Computed values

formula; space group; theory; bulk modulus [GPa]
LuHfCo6B4; P6/mmm, No. 191; r²SCAN; 245